Ga2NAs (P3m1, trigonal) / MACE-MPA-0 (machine-learned potential) / volume: 17 Å³ per atom
gallium aluminum arsenide (Ga2AlAs3) (P3m1, trigonal) / PBE / shear modulus (Hill average): 39.99 GPa / Young's modulus (Hill average): 99.44 GPa / elastic constant C11: 125.1 GPa / elastic constant C12: 38.70 GPa / elastic constant C13: 30.38 GPa